* Ni3Cu3Pt4Ir4 (P1): PET-OMat-S (machine-learned potential) incompressibility 223 GPa
* Sc4RhCu2Ga (R-3m): DFT (PBEsol) incompressibility 106 GPa
* NbK3O2S2 (Fmm2): hybrid DFT (HSE06) incompressibility 16 GPa
* Nb6PtAl (Pm-3): PET-OMat-S (machine-learned potential) incompressibility 161 GPa
* MnPtCuAl (F-43m): DFT (PBEsol) incompressibility 167 GPa
* InMgSiN3 (Cc): PET-MAD-S 1.6 (machine-learned potential) incompressibility 160 GPa
* NiPdGeSi (Pmn21): PET-OMat-S (machine-learned potential) incompressibility 136 GPa
* Cu3KRb2P2 (R-3m): hybrid DFT (HSE06) incompressibility 26 GPa